crystal & space group & method & Drude plasma frequency [eV] & rms Fermi velocity ⟨v_F²⟩^(1/2) [×10⁵ m/s] & ρλ [×10⁻¹⁶ Ω m²] & ω_p,min [eV] & highest plasma frequency ω_p in any direction [eV] & figure of merit ρλ along the optimal transport axis [×10⁻¹⁶ Ω m²] \\
\hline
rutile MoO2 & P42/mnm, #136 & r2SCAN+U & 2.18 & 4.70 & 50.6 & 1.73 & 2.37 & 44.4 \\